Calculated properties

When CoRhAg2Cu4 [P4/nmm] is calculated with PET-OMat-S (machine-learned potential), the Hill-averaged shear modulus GH is 39.49 GPa, the Young's modulus (Voigt–Reuss–Hill average) is 107.9 GPa, the elastic constant C11 is 185.8 GPa, the elastic constant C12 is 93.42 GPa, the elastic constant C13 is 127.1 GPa and the elastic constant C33 is 144.0 GPa.
We ran PET-OMat-S (machine-learned potential) on Y2Al3InN6 [C2/m] and found that its Hill-averaged shear modulus GH is 108.1 GPa, its Young's modulus (Voigt–Reuss–Hill average) is 271.1 GPa, its Γ-point frequency of the computational cell's topmost phonon branch is 642.0 cm⁻¹, its isotropic Poisson ratio (VRH) is 0.255, its longitudinal sound speed in the polycrystalline material is 7.635 km/s and its S-wave velocity of the polycrystalline material is 4.382 km/s.
When TiInO3 [R3c] is calculated with SevenNet-0 (machine-learned potential), the Hill-averaged shear modulus GH is 49.33 GPa, the Young's modulus (Voigt–Reuss–Hill average) is 131.0 GPa and the Γ-point frequency of the computational cell's topmost phonon branch is 521.1 cm⁻¹.
When CdHgTe2 [Cm] is calculated with GGA-PBEsol, the Hill-averaged shear modulus GH is 13.88 GPa, the Young's modulus (Voigt–Reuss–Hill average) is 37.46 GPa, the isotropic Poisson ratio (VRH) is 0.350, the longitudinal sound speed in the polycrystalline material is 2.957 km/s, the S-wave velocity of the polycrystalline material is 1.421 km/s and the Debye temperature from elastic wave velocities is 146.4 K.
We ran MACE-MPA-0 (machine-learned potential) on anti-Ruddlesden-Popper Sr4Sb2O [I4/mmm] and found that its Hill-averaged shear modulus GH is 26.60 GPa, its Young's modulus (Voigt–Reuss–Hill average) is 65.65 GPa, its elastic constant C11 is 81.11 GPa, its elastic constant C12 is 19.92 GPa, its elastic constant C13 is 22.48 GPa and its elastic constant C33 is 78.50 GPa.
We ran PET-OMat-S (machine-learned potential) on GaAl2AsSb2 [P3m1] and found that its Hill-averaged shear modulus GH is 30.86 GPa, its Young's modulus (Voigt–Reuss–Hill average) is 77.27 GPa, its elastic constant C11 is 97.60 GPa, its elastic constant C12 is 31.91 GPa, its elastic constant C13 is 25.17 GPa and its elastic constant C33 is 107.4 GPa.
We ran MACE-MPA-0 (machine-learned potential) on Ag2FeNi3O8 [R-3m] and found that its Hill-averaged shear modulus GH is 30.54 GPa, its Young's modulus (Voigt–Reuss–Hill average) is 85.20 GPa, its elastic constant C11 is 189.8 GPa, its elastic constant C12 is 114.7 GPa, its elastic constant C13 is 102.0 GPa and its elastic constant C33 is 199.1 GPa.
When Mn3Co3AsP2 [P-62m] is calculated with MACE-MPA-0 (machine-learned potential), the Hill-averaged shear modulus GH is 70.20 GPa, the Young's modulus (Voigt–Reuss–Hill average) is 178.5 GPa, the elastic constant C11 is 230.1 GPa, the elastic constant C12 is 72.31 GPa, the elastic constant C13 is 97.51 GPa and the elastic constant C33 is 179.0 GPa.